| Formula | Symmetry | Method | Theoretical density [g/cm3] | Energy above the lowest-energy combination of other phases [meV per atom] | Atomization energy per atom [eV atom⁻¹] | N(E$_F$) [per eV per atom] |
|---|---|---|---|---|---|---|
| MoGaAl | Cmcm | r2SCAN+rVV10 | 7.12 | 29 | 4.51 | 0.23 |
| Nb$_2$TaO$_3$ | P4/mmm | r2SCAN | 9.20 | 5 | 7.09 | 0.32 |